First-principles data

Formula; Symmetry; System; Theory; Remark; Result
polar orthorhombic (Pca21) HfO2 with Sc on 6.25% of the cation sites and compensating vacancies on 1.56% of the O sites; -; (001) film at +2% biaxial strain, one quasi-random Hf30Sc2O63 cell, lowest unconstrained path found for polarization reversal in 32 formula units; r2SCAN meta-GGA; "not checked against measurements; the path passes a structure below both polar states"; ΔE_sw (switching barrier) 8.9 meV per formula unit
the reaction CH3CH(CH3)OH* → CH3CH(CH2)OH* + H* on Mo(110) precovered with 5.3 Br per nm²; -; 1.12 nm² cell; harmonic transition-state theory on RPBE//rev-vdW-DF2; "the layer rearranges into a higher form than its reference, and a lower one may exist; may be too fast, as any rise to the separated fragments isn't counted; the reactant is unbound in this method, so this means little"; "log10(k_f/s⁻¹) at 200 °C 1.5; log10(k_f/s⁻¹) at 300 °C 3.5; log10(k_f/s⁻¹) at 400 °C 4.8"
single H trapped at an O vacancy in amorphous In–Ga–O with an In:Ga cation ratio of 2:1; -; 18 sampled sites that can trap electrons, Fermi level at the conduction band minimum; HISS; "a learned potential made the glass; not checked against measurements"; percentage of sites with q = +1 as the lowest-energy charge state 100 %
niobium nitride (NbN); No. 187; F interstitial migration; RPBE on rescaled r2SCAN geometries; not checked against measurements; "migration barrier for 3D diffusion without ZPE correction 3.89 eV; 3D diffusion barrier with r2SCAN zero-point correction 3.84 eV"